DFT results

formula & space group & case & functional & 50% quantile of the κ$_{L}$-weighted phonon frequency distribution [1/cm] & 90% quantile of the κ$_{L}$-weighted phonon frequency distribution [1/cm] \\
\hline
CaBiSe$_{2}$F & P4/nmm & evaluated at temperature T = 300 K & r2SCAN+rVV10 & 54 & 146 \\
Ba$_{6}$TeS$_{4}$ & Cmcm & evaluated at temperature T = 300 K & r2SCAN+rVV10 & 41 & 74 \\
Sr$_{3}$Al$_{4}$O$_{9}$ (strontium aluminum oxide) & P$\bar{1}$ & evaluated at temperature T = 600 K & r2SCAN & 48 & 256 \\
zinc silicate phase III & - & evaluated at temperature T = 300 K & r2SCAN & 50 & 108 \\